{"compound": "PbMg4Se5", "space_group": "Imm2", "system": "on the lattice of PbCd4Se5", "method": "revM06", "theoretical band gap [eV]": 3.65}
{"compound": "cubic Fe₂PbTi", "space_group": "Fm3̄m, no. 225", "method": "HSE06", "E_f [eV per atom]": 0.56}